Relaxed structures from a DFT study of the aqueous cleavage of the Si-O bond of Si(OSiH3)3-OH (a cluster model of SiO2) by F⁻; 3 further explicit waters

They can include metastable forms and fragments. Learned potentials proposed many of the starting structures.

The reactants' complex (1 F, 16 H, 7 O and 4 Si atoms, charge -1, singlet), relaxed in B3LYP-D4 in a continuum of water:
28
pbc="F F F"
Si -1.777 2.119 0.175
O -0.648 0.906 0.111
Si 0.757 0.538 -0.656
O 1.518 -0.551 0.277
Si 1.954 -1.056 1.784
O 1.655 1.887 -0.783
Si 2.675 2.93 -0.015
O 0.504 -0.015 -2.145
F -1.13 -1.851 -2.473
O -0.587 -3.331 -0.404
O -1.756 -1.521 1.328
O -3.321 -1.106 -1.156
H -2.862 1.66 1.068
H -2.305 2.394 -1.181
H -1.149 3.345 0.722
H 3.405 -0.822 1.966
H 1.663 -2.503 1.899
H 1.195 -0.303 2.812
H 3.222 2.286 1.204
H 3.777 3.276 -0.941
H 1.929 4.154 0.358
H -0.17 -0.773 -2.295
H 0.376 -3.395 -0.327
H -0.75 -2.804 -1.236
H -1.291 -2.198 0.778
H -1.345 -0.679 1.065
H -2.533 -1.362 -1.697
H -3.007 -1.223 -0.24

The products' complex (1 F, 16 H, 7 O and 4 Si atoms, charge -1, singlet), relaxed in B3LYP-D4 in a continuum of water:
28
pbc="F F F"
Si 1.061 -0.39 2.745
O -0.114 -1.064 1.786
Si -1.589 -0.818 1.176
O -1.683 -1.184 -0.384
Si -1.618 -0.691 -1.96
O -2.217 0.608 1.571
Si -2.261 2.253 1.428
O 0.247 1.196 -0.158
F -2.534 -1.903 1.906
O 2.444 0.359 -3.66
O 1.579 -2.531 -0.34
O 2.279 -0.131 -1.111
H 0.59 0.91 3.271
H 1.316 -1.325 3.865
H 2.295 -0.214 1.952
H -2.115 0.697 -2.091
H -0.244 -0.81 -2.486
H -2.51 -1.602 -2.715
H -1.077 2.86 2.074
H -2.339 2.65 0.005
H -3.487 2.699 2.13
H 0.096 1.913 -0.788
H 2.533 -0.504 -4.089
H 2.4 0.153 -2.662
H 0.93 -2.353 0.358
H 1.87 -1.604 -0.64
H 1.055 0.697 -0.524
H 3.093 0.128 -0.656

An intermediate (1 F, 16 H, 7 O and 4 Si atoms, charge -1, singlet), relaxed in B3LYP-D4 in a continuum of water:
28
pbc="F F F"
Si 1.249 -1.611 1.043
O -0.124 -0.713 1.172
Si -1.106 -0.074 -0.02
O -0.128 -0.785 -1.285
Si 0.595 -0.386 -2.685
O -2.457 -0.944 -0.48
Si -2.633 -2.166 -1.568
O -0.793 1.472 -0.633
F -2.075 0.675 1.233
O 1.77 2.367 -0.059
O 1.901 1.985 2.652
O -0.793 1.82 3.395
H 2.326 -0.909 0.303
H 1.723 -1.84 2.432
H 1.003 -2.933 0.417
H 1.798 0.462 -2.466
H -0.315 0.344 -3.608
H 1.033 -1.636 -3.361
H -2.367 -1.73 -2.961
H -1.767 -3.327 -1.247
H -4.05 -2.601 -1.484
H 0.878 2.043 -0.326
H 1.908 2.078 1.667
H 2.391 1.826 -0.569
H 2.402 1.177 2.835
H 0.156 1.849 3.136
H -1.241 1.39 2.64
H -1.285 2.169 -0.174
